DFT results

1. M-phase (P21/c) Hf0.5Zr0.5O2 (111) film with 5 layers of metal ions and vacuum on both sides, Hf and Zr on alternating planes, each surface covered with 3 HCl per 49 Å² cell: one-shot HSE06 on r2SCAN+rVV10 orbitals and geometries (remark: not checked against measurements; sensitive to the arrangement of H; the k-mesh can miss a band edge) EA (bulk band edge, higher-vacuum-level surface) 4.38 eV, EA (bulk band edge, lower-vacuum-level surface) 3.53 eV
2. a free-standing (112) film of 6 cation layers cut from anatase (I41/amd) TiO2, with 1 NH3 taken up on each face per 29 Å² cell: HSE06 on r2SCAN+rVV10 geometries (remark: not checked against measurements; sensitive to the arrangement of H; the k-mesh can miss a band edge) electron affinity measured from the bulk EC to the mean of the two surface vacuum levels 3.33 eV
3. freestanding (111)-oriented cubic fluorite CeO2 (Fm-3m) film 5 cation layers thick, 3 H2O(ads) per side per cell, cell area 51 Å²: r2SCAN+rVV10 (remark: not checked against measurements; sensitive to the arrangement of H; the k-mesh can miss a band edge) EA (bulk band edge, higher-vacuum-level surface) 4.44 eV, EA (bulk band edge, lower-vacuum-level surface) 4.02 eV
4. 8-cation-layer rutile (P42/mnm) GeO2(100) slab in vacuum, unpassivated: r2SCAN+rVV10 (remark: not checked against measurements; the k-mesh can miss a band edge) electron affinity measured from the bulk EC to the mean of the two surface vacuum levels 6.18 eV
5. a free-standing (11-20) film of 6 cation layers cut from α (corundum, R-3c) Al2O3, indexed on a 4.8 × 4.8 × 13.0 Å cell, with 2 HCl taken up on each face per 36 Å² cell: one-shot HSE06 on r2SCAN+rVV10 orbitals and geometries (remark: not checked against measurements; sensitive to the arrangement of H; the k-mesh can miss a band edge) electron affinity measured from the bulk EC to the mean of the two surface vacuum levels 1.56 eV
6. unsupported (001) nanosheet comprising 6 cationic layers of orthorhombic Pca21-HfO2, in-plane lattice biaxially strained by -3%, c is the polar axis, negative face decorated with H⁺ and positive face with OH⁻, each at 1 per 25 Å²: one-shot HSE06 on r2SCAN+rVV10 orbitals and geometries (remark: not checked against measurements; sensitive to the arrangement of H; the k-mesh can miss a band edge) electron affinity of the P+ face measured from the bulk EC 1.37 eV, E_vac − E_CBM(bulk) at the negative polar face 1.95 eV
7. a free-standing (110) film of 8 cation layers cut from monoclinic (P21/c) ZrO2, with 3 NH3 taken up on each face per 39 Å² cell: r2SCAN+rVV10 (remark: not checked against measurements; some molecules are loosely bound and turn easily; sensitive to the arrangement of H; the k-mesh can miss a band edge) electron affinity measured from the bulk EC to the mean of the two surface vacuum levels 1.40 eV
8. freestanding GaN thin film with (10-10) orientation and 6 cation layers derived from the wurtzite structure (P63mc), unpassivated: one-shot HSE06 on r2SCAN+rVV10 orbitals and geometries (remark: not checked against measurements; the k-mesh can miss a band edge) electron affinity measured from the bulk EC to the mean of the two surface vacuum levels 3.44 eV
9. a free-standing (01-11) film of 3 cation layers cut from hexagonal (P-3m1) La2O3, indexed on a 3.9 × 3.9 × 6.1 Å cell, bare: r2SCAN+rVV10 (remark: not checked against measurements; the k-mesh can miss a band edge) electron affinity measured from the bulk EC to the mean of the two surface vacuum levels 0.76 eV
10. a free-standing (001) film of 6 cation layers cut from β (C2/m) Ga2O3, indexed on a 12.2 × 3.0 × 5.8 Å cell, 2×1 cell, with 2 HF taken up on each face per 37 Å² cell: one-shot HSE06 on r2SCAN+rVV10 orbitals and geometries (remark: not checked against measurements; sensitive to the arrangement of H; the k-mesh can miss a band edge) electron affinity measured from the bulk EC to the mean of the two surface vacuum levels 5.28 eV
11. a free-standing (10-10) film of 3 cation layers cut from wurtzite (P63mc) AlN, bare: one-shot HSE06 on r2SCAN+rVV10 orbitals and geometries (remark: not checked against measurements; it may have no barrier to the lower form; only metastable; the k-mesh can miss a band edge) electron affinity measured from the bulk EC to the mean of the two surface vacuum levels 1.29 eV